Calculated properties

Task: estimate the DFT (r2SCAN) result for Li2TlAgCl6 (#146).
Answer: electron effective mass 0.72 mₑ

Task: estimate the r2SCAN+U result for CaMnO3 (#74).
Answer: electron effective mass 0.52 mₑ

Q: What does DFT (r2SCAN) give for CdAmTiSbO7 (#74)?
A: The electron effective mass is 9.60 mₑ.

Task: estimate the DFT (r2SCAN) result for Ba2LuOsO6 (Fm-3m).
Answer: electron effective mass 0.75 mₑ

Q: What does r2SCAN+U give for CaMg6MnO8 (#123)?
A: The electron effective mass is 0.36 mₑ.

Task: estimate the r2SCAN+rVV10 result for Rb2TmYSe4 (#10).
Answer: electron effective mass 0.54 mₑ

Q: What does r2SCAN+rVV10 give for C6H10AuCl (#76)?
A: The electron effective mass is 5.30 mₑ.

Q: What does DFT (r2SCAN) give for CsTi2(PO3F)2(PO4)F2 (#13)?
A: The electron effective mass is 7.80 mₑ.

Q: What does DFT (r2SCAN) give for LaY2NpO8 (#10)?
A: The electron effective mass is 3.20 mₑ.

Task: estimate the DFT (r2SCAN) result for Gd5Lu3O12 (#24).
Answer: electron effective mass 0.57 mₑ

Task: estimate the DFT (r2SCAN) result for Tm3GaO6 (#36).
Answer: electron effective mass 0.45 mₑ

Task: estimate the DFT (r2SCAN) result for Na2PdSeS (#36).
Answer: electron effective mass 0.63 mₑ

Q: What does r2SCAN+rVV10 give for CsTiSe2 (#15)?
A: The electron effective mass is 1.90 mₑ.

Task: estimate the r2SCAN+rVV10 result for PbThF6 (#13).
Answer: electron effective mass 1.60 mₑ

Q: What does r2SCAN+rVV10 give for C7H7N5S (#15)?
A: The electron effective mass is 4.80 mₑ.

Task: estimate the r2SCAN+U result for CdNiGe2O6 (#15).
Answer: electron effective mass 0.31 mₑ

Task: estimate the r2SCAN+rVV10 result for KPdPaSe3 (#63).
Answer: electron effective mass 12.00 mₑ

Task: estimate the r2SCAN+rVV10 result for Tl5Nb2S4Cl9 (#71).
Answer: electron effective mass 2.10 mₑ

Q: What does DFT (r2SCAN) give for Rb2CuHgF6 (#139)?
A: The electron effective mass is 1.70 mₑ.

Task: estimate the r2SCAN+rVV10 result for Rb6AgCl5 (C2/m).
Answer: electron effective mass 1.20 mₑ

Task: estimate the DFT (r2SCAN) result for CsIrO4 (#15).
Answer: electron effective mass 12.00 mₑ

Task: estimate the DFT (r2SCAN) result for YbO(OH) (P21/m).
Answer: electron effective mass 23.00 mₑ

Task: estimate the r2SCAN+U result for Ba2ThMoO6 (#87).
Answer: electron effective mass 1.10 mₑ

Task: estimate the r2SCAN+rVV10 result for GeBr3Cl (#31).
Answer: electron effective mass 2.20 mₑ

Task: estimate the r2SCAN+rVV10 result for Ga2S3 (C2/m).
Answer: electron effective mass 0.30 mₑ

Task: estimate the DFT (r2SCAN) result for LiInP2O7 (#4).
Answer: electron effective mass 0.56 mₑ

Q: What does DFT (r2SCAN) give for Sr7CaIr2O12 (R32)?
A: The electron effective mass is 5.10 mₑ.

Q: What does DFT (r2SCAN) give for Pr2Si2O7 (P21/c)?
A: The electron effective mass is 1.00 mₑ.

Task: estimate the r2SCAN+U result for CuCoF7 (#74).
Answer: electron effective mass 2.60 mₑ

Q: What does r2SCAN+U give for Mg2CrTaO6 (#11)?
A: The electron effective mass is 1.20 mₑ.

Q: What does DFT (r2SCAN) give for La6Ge2VS14 (#143)?
A: The electron effective mass is 1.20 mₑ.

Q: What does DFT (r2SCAN) give for Ba2PbZrO6 (#225)?
A: The electron effective mass is 0.39 mₑ.